{"formula": "gaseous SnH2(NMe2)2⁻", "case": "doublet, anion of: bis(dimethylamido)dihydridotin", "xc": "ωB97X-D3(BJ)", "remark": "the ion is at best metastable", "largest hydrogen–tin–nitrogen bond angle [°]": 170, "θ_N-Sn-N [°]": 88}